| formula | space group | system | functional | remark | result |
|---|---|---|---|---|---|
| Hf2Ti4In2C | I4/mmm | (101) surface, 14.7 Å film | r2SCAN | - | D(E) averaged from about 0.2 eV below to about 0.2 eV above EF 0.989 states/eV per atom |
| SrPdSb | - | film, in (11-20) orientation,, around 9 Å in thickness, indices relative to the ordered structure's axes, outermost Sb exchanged for Bi | MS-PBEl | doubtful | D(E) averaged from about 0.2 eV below to about 0.2 eV above EF 0.659 states/eV per atom |
| LaScTiIr₂ | I-4m2 | - | TM | - | D(E) averaged from about 0.2 eV below to about 0.2 eV above EF 0.940 states/eV per atom |
| VCr₂Mn | I4/mmm | (100) slab, 4.0 Å thick | PBEsol | - | D(E) averaged from about 0.2 eV below to about 0.2 eV above EF 1.218 states/eV per atom |
| CaPtAl | Pnma | (100) slab, 3.5 Å thick | WC | doubtful | D(E) averaged from about 0.2 eV below to about 0.2 eV above EF 0.502 states/eV per atom |
| Nb3MoCN2 | Immm | (010) surface, 10.9 Å film | HSE06 | - | D(E) averaged from about 0.2 eV below to about 0.2 eV above EF 0.326 states/eV per atom |
| TiPt₂Cu | I4/mmm | (100) slab, 3.9 Å thick | LDA | - | D(E) averaged from about 0.2 eV below to about 0.2 eV above EF 0.944 states/eV per atom |
| Pd₂Au₆Al | C2/m | - | vdW-DF3-opt2 | - | D(E) averaged from about 0.2 eV below to about 0.2 eV above EF 0.315 states/eV per atom |
| Ta₂Mo₂C₃ | C2/m | - | HSE06 | - | D(E) averaged from about 0.2 eV below to about 0.2 eV above EF 0.294 states/eV per atom |
| Pt₄AuCu | P4/mmm | (101) slab, 10.7 Å thick | PBEsol | - | D(E) averaged from about 0.2 eV below to about 0.2 eV above EF 1.198 states/eV per atom |
| Sr₃Rh₄Zn₂ | - | film, in (001) orientation,, with a thickness of about 8 Å, orientation given in the ordered crystal's own axes | WC+SOC | - | D(E) averaged from about 0.2 eV below to about 0.2 eV above EF 1.022 states/eV per atom |
| Mn₂FeSn | F-43m | (110) slab, 8.4 Å thick | rMS-RPBEl | - | D(E) averaged from about 0.2 eV below to about 0.2 eV above EF 0.629 states/eV per atom; spin polarisation near the Fermi level -26.05 %; highest spin moment of any atom 4.024 Bohr magnetons |
| Mn | R-3m | (0001) slab, 9.9 Å thick | optPBE-vdW | - | D(E) averaged from about 0.2 eV below to about 0.2 eV above EF 1.324 states/eV per atom |
| Y₃PSb₂ | I4/mmm | (100) slab, 6.3 Å thick | PBEsol | - | D(E) averaged from about 0.2 eV below to about 0.2 eV above EF 0.519 states/eV per atom |
| Mg5Rh4Ga2 | P-1 | (001) surface, 14.9 Å film | optB86b-vdW | - | D(E) averaged from about 0.2 eV below to about 0.2 eV above EF 0.355 states/eV per atom |
| V3CoNi2Si3 | P3m1 | - | LDA | - | D(E) averaged from about 0.2 eV below to about 0.2 eV above EF 0.847 states/eV per atom |